| Compound | System | Functional | Remark | pre-modification mean ICOHP of the back bonds to As that survive, at surface Ga that becomes bonded to 1 added F [eV] | Mean ICOHP per intact Ga–As back bond in the modified surface, surface Ga carrying 1 added F [eV] |
|---|---|---|---|---|---|
| initially bare GaAs(110), after adsorbing 1.5 F per nm² | 1.35 nm² cell | r2SCAN+rVV10 | a rebuilt layer, which a real surface needn't reach; from a provisional projection | -5.55 | -5.69 |